Computed values

[BEEF-vdW on rev-vdW-DF2 geometries] β-Si3N4(0001) surface with 6.0 OH/nm² and 6.0 NH/nm², ordered monolayer of the aminosilane C10H17NSi (O-H* + R-SiMe2(NMe2) → O-SiMe2R* + HNMe2, R = phenyl), 2 molecules per nm², 1 per cell (remark: this kind of calculation missed its lab check; such changes were mostly too negative): work function shift relative to the uncoated surface, from the vacuum potential step in the absence of band bending = -1.10 eV
[harmonic transition-state theory on r²SCAN+rVV10//rev-vdW-DF2] reaction Rh(acac)(cod)* → Rh(cyclo[CH2CH2CHCHCH2CHCHCH])(acac)* + H* on Rh(111), acac: acetylacetonate, cod: 1,5-cyclooctadiene (remark: the same calculation in rev-vdW-DF2 missed its lab check on barriers; the slab's lower magnetic state isn't used): log10(k_f/s⁻¹) at 200 °C = 6.8, log10(k_f/s⁻¹) at 300 °C = 7.8, log10(k_f/s⁻¹) at 400 °C = 8.5, log10 of the reverse rate constant in s⁻¹ at 300 °C, per site at unit coverages = 2.6, reactive sticking coefficient at 300 °C (log10) = 0.0
[optB88-vdW//r²SCAN+rVV10] bare W(110), reaction HfCp(NMe2)3 → C11H22HfN3* + H* (by C-H scission; HfCp(NMe2)3 = (cyclopentadienyl)tris(dimethylamido)hafnium) at a full inhibitor layer of butanal (bound by butanal → C4H7O* + ½ H2; 4.0 per nm²), 1.48 nm² cell (remark: not checked against measurements): transition-state energy relative to the separated reactants = 1.22 eV, transition-state energy relative to the adsorbed state = 2.07 eV, transition-state energy difference between the inhibited and uninhibited surfaces (inhibited − uninhibited, each at its best site) = 3.74 eV
[rev-vdW-DF2] the reaction TiCl* + H* → Ti* + HCl* on Al-terminated γ-TiAl(110): length of the breaking Ti-Cl bond in the transition state = 4.10 Å, chlorine-hydrogen distance in the activated complex (bond being formed) = 1.32 Å, abs(ν_imag) at the TS, rigid slab = 22 1/cm, net charge on the adsorbate at the saddle point (Bader partitioning) = 0.43 e, ZPE correction to the forward barrier = -0.02 eV
[LAK on r²SCAN geometries] amorphous Ga2O3, O atom (bonded to 3 Ga; to 4 Ga without the defect; 3.66 Å from the defect) at an O vacancy (charge +2; the missing O was bonded to 2 Ga; nearest metals Ga at 2.4 Å, Ga at 2.7 Å, Ga at 3.0 Å, Ga at 3.3 Å and Ga at 3.5 Å) (remark: such values missed their lab check; a learned potential made the glass): ¹⁷O quadrupole coupling constant (C_Q) = 4.86 MHz
[transition-state theory on HSE06-D3(BJ)//r²SCAN+rVV10] monoclinic HfO2(001) (aminated, bridging NH2: 3.8 nm⁻², bridging OH: 3.8 nm⁻²), (dimethylamino)trimethylsilane adsorbed, 1.06 nm² cell, gas at 10 Pa (remark: not checked against measurements; the slab has a lower form): base-10 logarithm of the equilibrium fractional coverage of the intact adsorbate at 250 °C, without reactions = -5.9
[rev-vdW-DF2] the reaction CH3CH* → CH3* + CH* on Ir(211) (remark: this method missed its lab check): E_a from the adsorbed reactant = 0.97 eV
[RPBE//r²SCAN+rVV10] initially bare amorphous InGaZnO4, after adsorbing 12.0 HF per nm², removal of one surface atom as InF3(g), 1.16 nm² cell (remark: not checked against measurements; a rebuilt layer, which a real surface needn't reach; an upper bound; one patch of a glass that a learned potential made): removal energy at the easiest site found, with any ligands taken from the surface = 2.51 eV